Computed values

With PBE+D3(BJ), we obtain for ReMo3S8 (Imm2, #44) (-1.5% uniaxial strain along [100]) a maximum first-shell bond length around molybdenum of 2.444 Å and an average Poisson strain of 0.325 %.
Calculations on Ga2Mo2HfSc (Amm2, #38) (-3% uniaxial strain along [010]) with DFT (PBEsol) yield a maximum first-shell bond length around molybdenum of 3.103 Å and an average Poisson strain of 0.945 %.